| Crystal | Space group | System | Functional | Remark | Result | measured |
|---|---|---|---|---|---|---|
| hafnium silicide Hf<sub>5</sub>Si<sub>3</sub> | P6<sub>3</sub>/mcm | - | PBE | - | ΔH<sub>f</sub> -0.74 eV per atom | formation enthalpy = -133.5 kcal/mol (298 K) |
| indium gallium aluminum oxide InGa<sub>2</sub>AlO<sub>6</sub> | R3 | - | PBEsol | - | atomic volume 10.1 Å³/atom | - |
| BeGeP2 | I-42d | -3% uniaxial strain along [001] | PBEsol | - | mean ε<sub>trans</sub> 0.872 % | - |
| strontium zirconium titanium oxide Sr<sub>2</sub>ZrTiO<sub>6</sub> | P4/mcc | (001) in-plane biaxial strain of +3% | GLLB-SC | doubtful | directionally averaged hole effective mass (harmonic mean) 2.304 m₀ | - |
| tungsten titanium vanadium oxide WTiV<sub>2</sub>O<sub>8</sub> | P2/m | at p = 2 GPa | PBEsol | - | density of states within about 0.4 eV of the Fermi energy 0.452 states/eV per atom; degree of spin polarisation around E<sub>F</sub> 78.39 %; highest spin moment of any atom 1.560 μ_B | - |
| scandium iron carbide Sc<sub>2</sub>Fe<sub>5</sub>C<sub>4</sub> | Pbam | - | PBE | - | ΔH<sub>f</sub> -0.05 eV per atom | - |
| GeSiO<sub>4</sub> | P2<sub>1</sub> | -1.5% biaxial strain parallel to (001), zero out-of-plane strain | PET-OMat-S (machine-learned potential) | without LO-TO splitting | highest Γ-point phonon frequency 1127 cm^-1 | - |
| scandium indium oxide ScInO<sub>3</sub> | R3c | - | HSE06 | - | calculated smallest direct gap 4.450 eV | - |
| MgCuO2 | P4/mmm | - | PBE+D3(BJ) | - | D<sub>calc</sub> 4.966 g cm⁻³; average distance from each atom to its closest neighbor 1.997 angstrom; cell parameter a 3.756 angstrom; cell parameter along the c axis 2.840 angstrom; ⟨d<sub>NN</sub>⟩ (Cu site, 4-fold coordination) 1.878 angstrom | - |
| Sc2InGaO6 | R3 | -1.2% uniaxial strain along [11-20] | MACE-MPA-0 (machine-learned potential) | - | atomic volume 11.7 Å³/atom | - |
| CoSe | P63/mmc | -3.6% uniaxial strain along [0001], other dimensions held | PBEsol | doubtful | average electron speed at the Fermi level 3.479 10⁵ m/s | - |
| zinc-blende ZnS | F-43m | +2.4% biaxial strain in the (001) plane | PBEsol0 | - | calculated bandgap energy 3.55 eV | unstrained ZnS (zinc blende, F-43m): band gap = 3.7 eV |
| Fe-Mn-Pt compound Fe<sub>5</sub>Mn<sub>4</sub>Pt | P4/mmm | - | PET-OMat-S (machine-learned potential) | - | atomic volume 11.7 Å³/atom | - |
| Al<sub>2</sub>AsSb | P-4m2 | - | PBEsol | doubtful | average high-frequency dielectric constant 11.27 | - |
| tantalum niobium molybdenum carbide TaNbMo<sub>2</sub>C<sub>2</sub> | P3m1 | ordered P3m1 structure with 30% unlike-atom pairs | LDA | - | atomic volume 12.8 Å³/atom | - |
| HfTi2TaSi4 | Pmmm | at 12 GPa | r2SCAN | - | atomic volume 14.4 Å³/atom | - |
| Mn<sub>2</sub>Sb<sub>2</sub>Te<sub>5</sub> | P-3m1 | AFM, alternating (10-11) planes | HSEsol | - | calculated bandgap energy 0.42 eV | - |
| Fe9PtSn2 | Cmmm | - | MACE-MPA-0 (machine-learned potential) | - | ΔH<sub>f</sub> 0.06 eV per atom | - |
| Ta-W compound TaW<sub>2</sub> | Fmmm | - | PBEsol | - | softest optical mode frequency at q = 0 (negative if unstable) 120.1 cm^-1 | - |
| Ir3Ga | Pm-3m | - | r2SCAN | - | ΔH<sub>f</sub> -0.06 eV per atom | - |
| CrB | Cmcm | -2% uniaxial strain along [010] | PBEsol | without LO-TO splitting | highest Γ-point phonon frequency 841 cm^-1 | - |
| pyrophanite (MnTiO3) | R-3 | -3% biaxial strain in the (0001) plane | PBEsol | - | cell parameter a 4.926 angstrom; cell parameter along the c axis 14.48 angstrom; D<sub>calc</sub> 4.936 g cm⁻³; average distance from each atom to its closest neighbor 1.902 angstrom; min. Ti–1NN distance 1.870 angstrom; longest center-to-vertex distance in the Ti coordination polyhedron 2.067 angstrom | unstrained MnTiO3 (pyrophanite, R-3): density = 4.605 g/cm³ (X-ray density); unstrained MnTiO3 (pyrophanite, ilmenite type, R-3): a = 5.155, c = 14.18 Å (298 K, X-ray diffraction) |
| Ti<sub>5</sub>C<sub>2</sub>N<sub>3</sub> | I4/mmm | (110) in-plane biaxial strain of -0.5% | PBEsol | - | density of states within about 0.2 eV of the Fermi energy 0.329 states/eV per atom; total energy per atom referenced to zero strain 1.086 meV per atom; average in-plane stress (tensile positive) -3.539 GPa | - |
| ScGaAl2N4 | P-42m | +0.75% shear strain between [001] and [100] | PBEsol | - | total energy per atom referenced to zero strain 0.222 meV per atom; shear stress 0.824 GPa | - |